crystal, symmetry, case, functional, remark, result
(001)-oriented Al2AuLu surface, "P4/mmm, #123", -, DFT (PBEsol), perhaps lowered by a distortion, surface energy 1.4 J/m²
C12CuN16Ti32, "R32, #155", treated as non-magnetic, DFT (r2SCAN), -, formation energy -1.5 eV per atom